Calculated properties

Formula; Symmetry; Theory; Remark; ΔH_mix relative to Sn2SSe3 (P2/m) and Sn2STe3 (P2/m) [meV/atom]
monoclinic S2SeSn4Te5; Pm, monoclinic; LAK; doubtful: it includes the strain energy of another functional's geometry; 21.84
monoclinic SSeSn2Te2; P2/m, monoclinic; PBE+D3(BJ); doubtful: the cell and its end members may not have kept one structure; 12.08